Calculated properties

Formula & Space group & System & Functional & Remark & Result \\
\hline
La2Ti2SiO9 & C2/m & Bi substituting for Ti (site 1 of 2), 1 in 4 & AM05 & doubtful & calculated widest gap near the Fermi level 1.305 eV \\
In$_3$Bi$_3$Te$_5$Se & No. 8 & - & HSE06 hybrid DFT & - & volume 34.3 Å³/atom \\
Au$_5$Sb$_3$ & No. 25 & substitutional Pb on the Sb site (PbSb) (site 1 of 3), site fraction 1/12 & optB88-vdW & doubtful: it includes the strain energy of another functional's geometry & substitution energy -0.37 eV \\
ZrCu2In & - & (110) film, about 9 Å thick, with Co for the outermost Cu & DFT (PBEsol) & - & work function 3.95 eV \\
CaAg$_2$SnS$_4$ (100) & No. 121 & 15.3 Å slab & r2SCAN meta-GGA & - & surface energy 0.66 J/m2 \\
Rb$_2$As$_3$ & No. 69 & neutral O interstitial defect (O$_{i}$), 30-atom supercell, Rb-rich conditions & r2SCAN meta-GGA & - & defect formation energy -1.97 eV \\
ScTiMn$_4$ & No. 216 & neutral Sc vacancy (VSc), cell size N$_{atoms}$ = 24 & AM05 & - & density of states within about 0.4 eV of the Fermi level 1.467 states/eV per atom; spin polarisation near the Fermi level 11.82 %; net spin moment of the cell 4.064 μB; largest spin moment on one atom 0.332 μB \\
K$_2$FeNiCl$_6$ & No. 5 & - & HSE06 hybrid DFT & - & largest spin moment on one atom 3.508 μB \\
brownmillerite-type C2A & - & substitutional Ag on the Al site (AgAl) (6-fold site), with 12.5% silver & r2SCAN meta-GGA & - & calculated widest gap near the Fermi level 3.002 eV; calculated gap between filled and empty levels 1.340 eV \\
MoV$_4$SSe$_9$ & No. 160 & - & rVV10 & - & lattice constant a 3.359 Å; lattice constant c 95.14 Å \\
Ti$_3$FeIr$_2$ (110) & No. 123 & 6.2 Å slab & r2SCAN meta-GGA & - & net moment 0.31 μB/atom \\
permingeatite (Cu$_3$SbSe$_4$) & - & - & HSEsol & doubtful: the average over energy may be far from the value at the Fermi level itself, and can even change the other way & density of states within about 0.4 eV of the Fermi level 0.124 states/eV per atom \\
Au$_3$In$_2$Sb & No. 12 & neutral Sb vacancy (VSb), pure-element reservoirs, 36-atom supercell & r2SCAN meta-GGA & doubtful & defect formation energy 0.76 eV \\
ZrFe$_5$Ga$_7$ & No. 5 & - & DFT (PBEsol) & doubtful: it relaxed to a cell whose proportions differ from the given one's by over 8% & density of states within about 0.4 eV of the Fermi level 0.638 states/eV per atom; spin polarisation near the Fermi level -19.34 %; largest spin moment on one atom 2.195 μB \\
Ba$_2$Ti$_3$Se$_8$ (110) & No. 12 & 19.8 Å slab & sX-LDA & - & calculated band gap 1.38 eV \\
ramsdellite-type titanium(IV) oxide & - & substitutional Re on the Ti site (ReTi), site fraction 1/8 & HSE06 hybrid DFT & - & lattice constant a 9.505 Å; lattice constant b 2.970 Å; lattice constant c 4.877 Å; mean distance from the doped site to its 6 nearest neighbours 2.007 Å; change in volume per atom 1.044 % \\